When a Ge dangling bond (backed by two Si and one Ge) near the interface of SiO2 on relaxed Si0.25Ge0.75(001) (0.9 Å into the Si0.25Ge0.75 from interface 1, total charge 0, reaction: Ge-H → bare Ge + H in a nearby bond) is calculated with r²SCAN + transition-state theory with a kT/h prefactor (remark: one path at one site in one model; the same calculation in HSE06 missed its lab check), the log10 of the zero-point-energy-corrected forward reaction frequency in Hz (s⁻¹) at 125 °C is -13.5 and the log10 of the zero-point-energy-corrected forward reaction frequency in Hz (s⁻¹) at 400 °C is -2.5.

We ran HISS + transition-state theory with a kT/h prefactor on a threefold-coordinated Si atom with one dangling bond and three Si neighbours, near the interface between HfO$_2$ and Si(001) (0.7 Å into the Si from interface 2, the lower (001) face of Si against HfO2, total charge +1, reaction: Si-H → bare Si + H in a nearby bond) (remark: one path at one site in one model; a carrier stays in the bands, so the reacting atoms have another charge; the same calculation in HSE06 missed its lab check) and found that its log10 of the zero-point-energy-corrected forward reaction frequency in Hz (s⁻¹) at 125 °C is -13.7 and its log10 of the zero-point-energy-corrected forward reaction frequency in Hz (s⁻¹) at 400 °C is -2.6.

When O vacancy near the amorphous SiO$_2$/amorphous InGaZnO$_4$ interface (model 2) (5.4 Å into the amorphous SiO2 from interface 1, total charge 0, reaction: Si-Si + H2S → Si-SH + H-Si) is calculated with HSE06 + transition-state theory with a kT/h prefactor (remark: one path at one site in one model; an end point may not be fully relaxed; not checked against measurements), the log10 of the zero-point-energy-corrected forward reaction frequency in Hz (s⁻¹) at 125 °C is -13.7, the log10 of the zero-point-energy-corrected forward reaction frequency in Hz (s⁻¹) at 400 °C is -2.6, the common logarithm of the zero-point-corrected back-reaction rate in s⁻¹ at 125 °C is -8.5 and the common logarithm of the zero-point-corrected back-reaction rate in s⁻¹ at 400 °C is 0.5.

When an As dangling-bond defect (two Ga back bonds) in the near-interface region of the Al$_2$O$_3$/GaAs(001) stack with As-terminated GaAs (0.7 Å into the GaAs from interface 1, the upper As-terminated (001) face of GaAs against Al2O3, total charge 0, reaction: among the atoms of As• + H2O, a step that breaks O-H and forms As-H and Al-O) is calculated with HSE06 + transition-state theory with a kT/h prefactor (remark: one path at one site in one model; a more direct path may be much lower; the reactants have a lower arrangement; not checked against measurements), the log10 of the zero-point-energy-corrected forward reaction frequency in Hz (s⁻¹) at 125 °C is 9.2 and the log10 of the zero-point-energy-corrected forward reaction frequency in Hz (s⁻¹) at 400 °C is 11.0.

When an O vacancy near the interface of HfO2/SiO2 on Si(001) (model 2) (0.8 Å into the amorphous SiO2 from interface 1, the upper (001) face of Si against SiO2, total charge 0, reaction: Si-Si + H2O → Si-OH + H-Si) is calculated with HSE06 + transition-state theory with a kT/h prefactor (remark: one path at one site in one model; not checked against measurements), the log10 of the zero-point-energy-corrected forward reaction frequency in Hz (s⁻¹) at 125 °C is 0.3, the log10 of the zero-point-energy-corrected forward reaction frequency in Hz (s⁻¹) at 400 °C is 5.7, the common logarithm of the zero-point-corrected back-reaction rate in s⁻¹ at 125 °C is -22.3 and the common logarithm of the zero-point-corrected back-reaction rate in s⁻¹ at 400 °C is -7.7.

We ran RPBE + transition-state theory with a kT/h prefactor on a Si dangling bond (Si₂O back-bonds) near the interface of SiO$_2$ with Si$_{0.75}$Ge$_{0.25}$(001) strained to the Si lattice (0.7 Å into the Si0.75Ge0.25 from interface 2, total charge 0, reaction: Si-H → H in one of that atom's back bonds) (remark: one path at one site in one model; the same calculation in HSE06 missed its lab check) and found that its log10 of the zero-point-energy-corrected forward reaction frequency in Hz (s⁻¹) at 125 °C is -8.1 and its log10 of the zero-point-energy-corrected forward reaction frequency in Hz (s⁻¹) at 400 °C is 0.7.

We ran r²SCAN + transition-state theory with a kT/h prefactor on an O_3≡Si• defect near the SiO$_2$/Si(001) interface (model 3) (3.6 Å into the amorphous SiO2 from interface 2, total charge 0, reaction: Si• + H2O → Si-OH + H) (remark: one path at one site in one model; the released atom ends up bonded, not free; not checked against measurements) and found that its log10 of the zero-point-energy-corrected forward reaction frequency in Hz (s⁻¹) at 125 °C is 3.5 and its log10 of the zero-point-energy-corrected forward reaction frequency in Hz (s⁻¹) at 400 °C is 7.6.

We ran HISS + transition-state theory with a kT/h prefactor on an O vacancy near the interface of Si4O5N2 on Si(001) (0.3 Å into the amorphous Si4O5N2 from interface 1, total charge 0, reaction: Si-Si + HF → Si-F + H-Si) (remark: one path at one site in one model; the reactants have a lower arrangement; not checked against measurements) and found that its log10 of the zero-point-energy-corrected forward reaction frequency in Hz (s⁻¹) at 125 °C is 8.3 and its log10 of the zero-point-energy-corrected forward reaction frequency in Hz (s⁻¹) at 400 °C is 10.4.

When a threefold-coordinated Ge atom with one dangling bond and three Ge neighbours, near the interface between GeO$_2$ and Ge(001) (1.5 Å into the Ge from interface 2, total charge 0, reaction: Ge• + HF → Ge-F + H) is calculated with HISS + transition-state theory with a kT/h prefactor (remark: one path at one site in one model; the released atom ends up bonded, not free; more than one step, with one saddle converged; the reactants have a lower arrangement; not checked against measurements), the log10 of the zero-point-energy-corrected forward reaction frequency in Hz (s⁻¹) at 125 °C is -1.0 and the log10 of the zero-point-energy-corrected forward reaction frequency in Hz (s⁻¹) at 400 °C is 4.9.

We ran r²SCAN + transition-state theory with a kT/h prefactor on a Si dangling bond backed by two C and one N near the nitrided SiO$_2$/4H-SiC(11$\bar{2}$0) interface (0.6 Å into the 4H-SiC from interface 2, total charge 0, reaction: Si-H + HF → Si-F + H2) (remark: one path at one site in one model; not checked against measurements) and found that its log10 of the zero-point-energy-corrected forward reaction frequency in Hz (s⁻¹) at 125 °C is -2.3, its log10 of the zero-point-energy-corrected forward reaction frequency in Hz (s⁻¹) at 400 °C is 4.1, its common logarithm of the zero-point-corrected back-reaction rate in s⁻¹ at 125 °C is -11.7 and its common logarithm of the zero-point-corrected back-reaction rate in s⁻¹ at 400 °C is -1.4.

We ran LC-ωPBE + transition-state theory with a kT/h prefactor on an In dangling bond (backed by two As and one O) near the interface of HfO2 on In-terminated InAs(001) (0.3 Å into the InAs from interface 1, the upper cation-terminated (001) face of InAs against HfO2, total charge 0, reaction: In• + H2 → In-H + H) (remark: one path at one site in one model; the released atom ends up bonded, not free; not checked against measurements) and found that its log10 of the zero-point-energy-corrected forward reaction frequency in Hz (s⁻¹) at 125 °C is -3.5, its log10 of the zero-point-energy-corrected forward reaction frequency in Hz (s⁻¹) at 400 °C is 3.5, its common logarithm of the zero-point-corrected back-reaction rate in s⁻¹ at 125 °C is 6.6 and its common logarithm of the zero-point-corrected back-reaction rate in s⁻¹ at 400 °C is 9.4.

When an O vacancy near the interface of amorphous HfO2 on amorphous SiO2 (5.5 Å into the amorphous HfO2 from interface 1, total charge +2, reaction: H in the O vacancy + H on a nearby anion → the vacancy + H2) is calculated with r²SCAN + transition-state theory with a kT/h prefactor (remark: one path at one site in one model; not checked against measurements), the log10 of the zero-point-energy-corrected forward reaction frequency in Hz (s⁻¹) at 125 °C is 2.4 and the log10 of the zero-point-energy-corrected forward reaction frequency in Hz (s⁻¹) at 400 °C is 6.9.

When normal O site near the interface of an amorphous Al$_2$O$_3$ film on amorphous InGaZn$_4$O$_7$ (6.7 Å into the amorphous InGaZn4O7 from interface 2, total charge +1, reaction: O-H → H on another O, sought towards the channel's middle) is calculated with HISS + transition-state theory with a kT/h prefactor (remark: one path at one site in one model; not checked against measurements), the log10 of the zero-point-energy-corrected forward reaction frequency in Hz (s⁻¹) at 125 °C is 5.5 and the log10 of the zero-point-energy-corrected forward reaction frequency in Hz (s⁻¹) at 400 °C is 8.8.

When a regular Si-O bond near the interface of orthorhombic Hf0.5Zr0.5O2(100) on amorphous SiO2 (0.6 Å into the amorphous SiO2 from interface 1, total charge 0, reaction: Si-O + H2 → Si-H + H-O) is calculated with r²SCAN+rVV10 + transition-state theory with a kT/h prefactor (remark: one path at one site in one model; may include a change elsewhere in the stack; not checked against measurements), the log10 of the zero-point-energy-corrected forward reaction frequency in Hz (s⁻¹) at 125 °C is -24.0, the log10 of the zero-point-energy-corrected forward reaction frequency in Hz (s⁻¹) at 400 °C is -8.7, the common logarithm of the zero-point-corrected back-reaction rate in s⁻¹ at 125 °C is 6.8 and the common logarithm of the zero-point-corrected back-reaction rate in s⁻¹ at 400 °C is 9.5.

When an As dangling bond (backed by one As, one Ga and one In) near the interface of Al2O3 on As-terminated In0.5Ga0.5As(001) (1.3 Å into the In0.5Ga0.5As from interface 1, the upper As-terminated (001) face of In0.5Ga0.5As against Al2O3, total charge 0, reaction: As-H → bare As + H in a nearby bond) is calculated with HISS + transition-state theory with a kT/h prefactor (remark: one path at one site in one model; the bonds that change differ from those named; a higher saddle may be missing; not checked against measurements), the log10 of the zero-point-energy-corrected forward reaction frequency in Hz (s⁻¹) at 125 °C is -3.6, the log10 of the zero-point-energy-corrected forward reaction frequency in Hz (s⁻¹) at 400 °C is 3.4, the common logarithm of the zero-point-corrected back-reaction rate in s⁻¹ at 125 °C is 3.1 and the common logarithm of the zero-point-corrected back-reaction rate in s⁻¹ at 400 °C is 7.3.

When a N3≡Si• dangling bond near the Si$_3$N$_4$/Al$_{0.25}$Ga$_{0.75}$N polar-face interfaces (1.0 Å into the amorphous Si3N4 from interface 2, the N face, (000-1), of Al0.25Ga0.75N against Si3N4, total charge 0, reaction: among the atoms of Si• + HCl, a step that breaks N-Si and Si-H and forms N-H and Si-Cl) is calculated with LC-ωPBE + transition-state theory with a kT/h prefactor (remark: one path at one site in one model; a more direct path may be much lower; the dangling bond's spin starts on another atom; not checked against measurements), the log10 of the zero-point-energy-corrected forward reaction frequency in Hz (s⁻¹) at 125 °C is 0.7 and the log10 of the zero-point-energy-corrected forward reaction frequency in Hz (s⁻¹) at 400 °C is 5.9.

We ran HSE06 + transition-state theory with a kT/h prefactor on oxygen vacancy near the a-HfO$_2$/a-InGaZn$_4$O$_7$ interface (5.5 Å into the amorphous HfO2 from interface 2, total charge +2, reaction: H in the O vacancy + H on a nearby anion → the vacancy + H2) (remark: one path at one site in one model; the H2 is bound to the site; more than one step, with one saddle converged; the reactants have a lower arrangement; not checked against measurements) and found that its log10 of the zero-point-energy-corrected forward reaction frequency in Hz (s⁻¹) at 125 °C is -7.9 and its log10 of the zero-point-energy-corrected forward reaction frequency in Hz (s⁻¹) at 400 °C is 0.9.

We ran HSE06 + transition-state theory with a kT/h prefactor on O-vacancy defect near the interface between Al$_2$O$_3$ and GaN(0001) (0.8 Å into the amorphous Al2O3 from interface 1, the Ga face, (0001), of GaN against Al2O3, total charge +2, reaction: H in the O vacancy + H on a nearby anion → the vacancy + H2) (remark: one path at one site in one model; not checked against measurements) and found that its log10 of the zero-point-energy-corrected forward reaction frequency in Hz (s⁻¹) at 125 °C is -6.5, its log10 of the zero-point-energy-corrected forward reaction frequency in Hz (s⁻¹) at 400 °C is 1.7, its common logarithm of the zero-point-corrected back-reaction rate in s⁻¹ at 125 °C is 6.8 and its common logarithm of the zero-point-corrected back-reaction rate in s⁻¹ at 400 °C is 9.5.

We ran HISS + transition-state theory with a kT/h prefactor on a regular O atom near the interface of amorphous HfO2 on amorphous InGaZnO4 (0.9 Å into the amorphous InGaZnO4 from interface 2, total charge +1, reaction: O-H → H on another O, sought towards the channel's middle) (remark: one path at one site in one model; not checked against measurements) and found that its log10 of the zero-point-energy-corrected forward reaction frequency in Hz (s⁻¹) at 125 °C is 1.2, its log10 of the zero-point-energy-corrected forward reaction frequency in Hz (s⁻¹) at 400 °C is 6.2, its common logarithm of the zero-point-corrected back-reaction rate in s⁻¹ at 125 °C is 3.3 and its common logarithm of the zero-point-corrected back-reaction rate in s⁻¹ at 400 °C is 7.4.

When O-vacancy defect near the interface between Al$_2$O$_3$ and Al$_{0.25}$Ga$_{0.75}$N(0001) (0.8 Å into the amorphous Al2O3 from interface 1, the Ga face, (0001), of Al0.25Ga0.75N against Al2O3, total charge +1, reaction: H in the O vacancy → the vacancy + H on a nearby anion) is calculated with r²SCAN + transition-state theory with a kT/h prefactor (remark: one path at one site in one model; not checked against measurements), the log10 of the zero-point-energy-corrected forward reaction frequency in Hz (s⁻¹) at 125 °C is -11.5, the log10 of the zero-point-energy-corrected forward reaction frequency in Hz (s⁻¹) at 400 °C is -1.3, the common logarithm of the zero-point-corrected back-reaction rate in s⁻¹ at 125 °C is 7.5 and the common logarithm of the zero-point-corrected back-reaction rate in s⁻¹ at 400 °C is 9.9.

We ran r²SCAN + transition-state theory with a kT/h prefactor on a Si DB backed by three C atoms near the 4H-SiC(0001)/Al$_2$O$_3$ interface (0.9 Å into the 4H-SiC from interface 1, the Si face, (0001), of 4H-SiC against Al2O3, total charge +1, reaction: among the atoms of Si-H + H in a bond of the channel, a step that breaks C-H, Si-H and Al-O and forms O-H) (remark: one path at one site in one model; a more direct path may be much lower; not checked against measurements) and found that its log10 of the zero-point-energy-corrected forward reaction frequency in Hz (s⁻¹) at 125 °C is 5.8, its log10 of the zero-point-energy-corrected forward reaction frequency in Hz (s⁻¹) at 400 °C is 8.9, its common logarithm of the zero-point-corrected back-reaction rate in s⁻¹ at 125 °C is -12.6 and its common logarithm of the zero-point-corrected back-reaction rate in s⁻¹ at 400 °C is -1.9.

We ran LC-ωPBE + transition-state theory with a kT/h prefactor on an Si2N• center near the Si$_2$N$_2$O/Si(001) interface (0.9 Å into the amorphous Si2N2O from interface 1, total charge 0, reaction: N• + H2 → N-H + H) (remark: one path at one site in one model; the dangling bond's spin starts on another atom; the released atom ends up bonded, not free; an end point may not be fully relaxed; more than one step, with one saddle converged; not checked against measurements) and found that its log10 of the zero-point-energy-corrected forward reaction frequency in Hz (s⁻¹) at 125 °C is 0.1 and its log10 of the zero-point-energy-corrected forward reaction frequency in Hz (s⁻¹) at 400 °C is 5.5.

We ran r²SCAN + transition-state theory with a kT/h prefactor on an O vacancy near the interface of amorphous ZrO2 on amorphous Al2O3 (5.4 Å into the amorphous ZrO2 from interface 1, total charge +1, reaction: H in the O vacancy → the vacancy + H on a nearby anion) (remark: one path at one site in one model; not checked against measurements) and found that its log10 of the zero-point-energy-corrected forward reaction frequency in Hz (s⁻¹) at 125 °C is -12.7 and its log10 of the zero-point-energy-corrected forward reaction frequency in Hz (s⁻¹) at 400 °C is -2.0.

When an O vacancy near the interface of amorphous SiO2 on β-Ga2O3(-201) (1.0 Å into the β-Ga2O3 from interface 1, total charge +1, reaction: H in the O vacancy → the vacancy + H on a nearby anion) is calculated with r²SCAN + transition-state theory with a kT/h prefactor (remark: one path at one site in one model; not checked against measurements), the log10 of the zero-point-energy-corrected forward reaction frequency in Hz (s⁻¹) at 125 °C is -7.8, the log10 of the zero-point-energy-corrected forward reaction frequency in Hz (s⁻¹) at 400 °C is 0.9, the common logarithm of the zero-point-corrected back-reaction rate in s⁻¹ at 125 °C is -15.5 and the common logarithm of the zero-point-corrected back-reaction rate in s⁻¹ at 400 °C is -3.6.